S substituting for Ti at the coincidence interface of C54 TiSi2(001) with bcc Ta(110), most stable site, one solute atom per 1.18 nm², matched at 6:15 surface cells, rotated by 10.7°, Ta strained by 1.6% and 0.2%, with a the shortest axis and c the longest | r2SCAN (remark: an idealized interface, with no sites tried inside the Ta) | nearest Ta neighbour distance from the S solute: 2.44 Å | nearest Si neighbour distance from the S solute: 2.58 Å | nearest Ti neighbour distance from the S solute: 2.81 Å | Bader partial charge of the S impurity atom: -1.13 e | Voronoi volume of the S solute: 16.9 Å3